First-principles data

We ran r2SCAN + SOC on Ba3 Bi2 Ca1 O9 (P-3m1) and found that its SOC-induced valence-band spin splitting is 0.00 meV, its valence-band linear Rashba/Dresselhaus spin-splitting coefficient is 0.00 eV Å, its conduction-band spin splitting is 0.00 meV and its coefficient α of the linear-in-k spin splitting in the conduction band is 0.00 eV Å.
We ran r2SCAN+rVV10 on Pr2 Rb3 S6 Tb1 (C2/m) (remark: 4f levels left out) and found that its computed smallest direct gap is 2.82 eV.
When As1 Br6 Na1 Rb2 (P2_1/c) is calculated with r2SCAN+rVV10 shifted to the HSE06 gap, the lowest photon energy with direct absorption coefficient α_dir ≥ 1 μm⁻¹ is 3.64 eV, the computed offset of the absorption onset above the band gap is 0.21 eV, the lowest photon energy with direct absorption coefficient α_dir ≥ 10 μm⁻¹ is 3.72 eV, the direct absorption coefficient at 589 nm is 0.00 per μm and the theoretical maximum power conversion efficiency of a 0.5 μm thick solar cell from direct absorption is 0.7 %.
We ran r2SCAN on Cr1 Nb1 Ru1 Ta1 (F-43m) and found that its first-neighbor distance r(Nb–Cr) is 2.70 angstrom, its first-neighbor distance r(Nb–Ru) is 2.70 angstrom and its first-neighbor distance r(Ta–Cr) is 2.70 angstrom.
We ran r2SCAN on Al14 Co3 Y2 (P6_3/mmc) and found that its Re ε_r at 633 nm wavelength is 0.80 and its imaginary part of the dielectric function at 633 nm is 30.
We ran r2SCAN on ordered Hf0.5Ti0.5FeIrAl (P-4m2) and found that its electron occupation of the 5d subshell per iridium atom is 8.0, its mean energy of the filled iridium 5d states measured from the valence band edge is -3.67 eV, its electron occupation of the 3p subshell per aluminum atom is 2.4 and its mean energy of the filled aluminum 3p states measured from the valence band edge is -3.76 eV.
When hcp zinc (P6_3/mmc) is calculated with r2SCAN, the average Bader volume per Zn atom is 14.3 Å^3.
We ran r2SCAN on Ge3 Rh1 Y1 (I4mm) and found that its bulk modulus is 110 GPa.
We ran r2SCAN on Eu1 Tl3 (Pm-3m) and found that its partial DOS of Eu 5d states at E_F per eV and Eu atom is 0.68, its partial DOS of Eu 4f states at E_F per eV and Eu atom is 0.62, its partial DOS of Tl 6s states at E_F per eV and Tl atom is 0.075 and its partial DOS of Tl 6p states at E_F per eV and Tl atom is 0.46.
We ran r2SCAN+U+rVV10 on FrCoBr3 (P63/mmc) and found that its density of states effective mass for electrons is 11 mₑ, its N_c at room temperature is 9.4e+20 per cm³, its CB1–CB2 separation within the CBM spin channel is 0.00 eV, its hole effective mass m_h* is 2.2 mₑ, its hole DOS mass m_dh is 4.6 mₑ and its valence band effective density of states N_v at room temperature is 2.5e+20 per cm³.
We ran r2SCAN on Ca4Rh3 (C2/c) and found that its first-neighbor distance r(Rh–Rh) is 2.55 angstrom and its first-neighbor distance r(Ca–Rh) is 2.83 angstrom.
We ran r2SCAN on F6 K1 Rb2 Yb1 (P2_1/c) and found that its average Bader volume per Rb atom is 27.0 Å^3, its average Bader volume per K atom is 19.1 Å^3, its average Bader volume per Yb atom is 12.1 Å^3 and its average Bader volume per F atom is 18.1 Å^3.